Simulation summary

gaseous SnH2(SiH3), name: dihydrido(silyl)tin / ωB97X-D3(BJ) / zero-point energy EZP: 1.013 eV / harmonic wavenumber of the lowest-frequency vibration: 100 cm⁻¹ / maximum harmonic vibrational wavenumber: 2255 cm⁻¹
exit-channel complex of the gas-phase RhF6 + SiH3 → RhF5 + SiH3F abstraction, spin multiplicity 3 / r2SCAN-D4//ωB97X-D3(BJ) (remark: not checked against measurements) / enthalpy relative to the separated reactants at 298 K: -433.3 kJ/mol
quartz (SiO2) (P3_221), F at the O position, μ_tot(q = +1) = 0 μB, μ_tot(q = 0) = 1 μB / HSE06 hybrid DFT (remark: one charge is never the lowest (negative U); such energies were too low in their lab check) / vertical photoionisation energy for electron release from charge state 0: 5.57 eV / vertical transition energy for radiative hole capture, initial charge state 0: 2.25 eV
oxygen interstitial defect in a-In-Ga-O, In/Ga = 3/1, at a site where it rests at charge 0 as a peroxide ion, with O bonded to In at 2.12 Å, In at 2.13 Å, In at 2.63 Å, and O bonded to In at 2.16 Å, In at 2.41 Å, In at 2.54 Å / r2SCAN meta-GGA (remark: a learned potential made the glass; not checked against measurements, and a related check on crystals missed; a single hole may be bound too weakly; one site in one model) / effective correlation energy U: -0.71 eV
the reaction Sc(acac)3* → Sc(CH3C(O)CHC(CH2)O)(acac)2* + H* on Al/Sc-terminated Al3Sc(111), acac: acetylacetonate / rev-vdW-DF2 (remark: this method missed its lab check) / reaction barrier measured from the adsorbed reactant: 0.70 eV / Ea,app (from the gas-phase reactant): -2.22 eV
InAl7N8 (Cm), K at the Al position, ordered compound, not a random alloy, Wyckoff site 2a, 4 × N at d_avg = 1.91 Å / r2SCAN meta-GGA / shortest K–N separation, defect charge -1: 2.34 Å / off-center distance of the K dopant, charge state -1: 0.18 Å / shortest K–N separation, defect charge -2: 2.40 Å / off-center distance of the K dopant, charge state -2: 0.14 Å
Re_Zr substitutional defect in freestanding single-layer β-ZrNCl / rev-vdW-DF2 (remark: depends on the cell's size; such values missed their lab check) / transition level ε(−/2−) measured from the VBM: 3.07 eV / transition level ε(−/2−) measured down from the CBM: -1.16 eV / position of the -1/-2 defect transition level relative to E_vac: -3.81 eV
GaN, Mn at the Ga position, μ_tot(q = 0) = 4 μB, μ_tot(q = -1) = 5 μB / r2SCAN meta-GGA (remark: such values missed their lab check) / energy released on relaxing charge state 0 from the equilibrium geometry of charge state -1 to its own: 0.57 eV / Huang–Rhys factor on the q = 0 potential energy surface, starting from the q = -1 structure: 9.4 / 1D effective phonon energy ħΩ, charge 0, 0/-1 CCD: 55 meV / energy released on relaxing charge state -1 from the equilibrium geometry of charge state 0 to its own: 0.62 eV / Huang–Rhys factor on the q = -1 potential energy surface, starting from the q = 0 structure: 11 / 1D effective phonon energy ħΩ, charge -1, 0/-1 CCD: 53 meV
a free-standing (110) film of 8 cation layers cut from monoclinic (P21/c) ZrO2, with 1 HCl taken up on each face per 39 Å² cell / r2SCAN on r2SCAN+rVV10 geometries (remark: not checked against measurements; sensitive to the arrangement of H) / absolute electrostatic potential energy difference between the vacuum regions on either side of the slab: 0.00 eV
hydroxylated monoclinic HfO2(-111), with 2.3 terminal OH and 2.3 bridging OH per nm², surface O atom (bonded to 3 Hf, and to Hf of the adsorbate; 1.3 Å below the adsorbate-free surface's top heavy atom) beside the adsorbed product of the step O-H* + Hf(OiPr)4 → O-Hf(OiPr)3* + iPrOH, coverage 0.76 per nm² / HSE06 ΔSCF on r2SCAN+rVV10 geometries (remark: its lab check passed, but had no case like this; the product may have lower forms) / binding energy Eb of the oxygen 1s level with respect to the vacuum level of the surface without adsorbates (calibrated to one measured line): 535.25 eV / oxygen 1s core-electron binding energy shift (ΔCEBE) from the same level in the substrate: 0.05 eV
reaction H2* + Br* → HBr* + H* on N-terminated ε-TaN(10-11) / harmonic transition-state theory on rev-vdW-DF2 (remark: this method missed its lab check on barriers; the barrier may be too low, as DFT didn't follow the whole path; a reactant or product has no intact minimum) / log10 of the site-normalized backward rate constant in s⁻¹ at unit coverages, 300 °C: 3.2
hydroxylated MgO(111), with 13.1 bridging OH per nm², reaction OH* + CF3COOH → O2CCF3* + H2O (surface group's replacement), 0.91 nm² cell / rev-vdW-DF2//r2SCAN+rVV10 (remark: not checked against measurements) / ΔE_ads before reaction (negative if bound): -0.06 eV / E(separated products) − E(separated reactants): -0.75 eV / reaction energy from separated reactants to adsorbed products, before desorption: -1.22 eV / energy of desorption of the gaseous product: 0.47 eV
amorphous InGaZnO4 (a-InGaZnO4), Ga atom (bonded to 5 O; to 4 O without the defect; 2.56 Å from the defect) at an O vacancy holding two H (charge +2; as one H on metal and a hydroxyl; the missing O was bonded to 1 In and 2 Ga; nearest metals Ga at 1.9 Å, Ga at 2.1 Å, In at 2.3 Å, Zn at 2.9 Å and Zn at 3.1 Å) / r2SCAN meta-GGA (remark: not checked against measurements; a learned potential made the glass; includes a lasting rearrangement of the glass; without the cell's charged background, about 0.2 eV higher per unit of positive charge; with the core hole its sign may differ) / Ga 1s BE shift (initial state only) vs. mean Ga BE of the defect-free film: 0.13 eV / Ga 1s binding energy shift without final-state effects, relative to the same atom in the absence of the defect: 0.05 eV
CsCl-type LuPd (Pm-3m), r²SCAN geometry / r2SCAN with spin–orbit coupling + Boltzmann transport with a constant mean free path (remark: the same calculation in r2SCAN missed its lab check) / ordinary low-field Hall coefficient RH at 295 K (negative for electrons): -0.654 ×10⁻¹⁰ m³/C
In4AsP3 (P-43m), interstitial H atom, chemically ordered alloy, elemental reservoirs (Δμi = 0 for all species) / HSE06 hybrid DFT (remark: a lower state may be missing; not checked against measurements) / defect formation energy at mid-gap: 0.75 eV / equilibrium charge state for a mid-gap Fermi level: 1 e / formation energy at the VBM for charge state +1: 0.18 eV / formation energy at the VBM for charge state -1: 2.42 eV
c-BN, O at the N position, μ_tot(q = +1) = 0 μB, μ_tot(q = 0) = 1 μB / DD-r2SCAN (remark: one charge is never the lowest (negative U); such values missed their lab check) / energy released on relaxing charge state +1 from the equilibrium geometry of charge state 0 to its own: 1.14 eV / Huang–Rhys factor on the q = +1 potential energy surface, starting from the q = 0 structure: 14 / 1D effective phonon energy ħΩ, charge +1, +1/0 CCD: 75 meV / 1D effective phonon energy ħΩ, charge 0, +1/0 CCD: 68 meV / FWHM at 0 K of the luminescence from hole capture by a centre of charge 0: 0.61 eV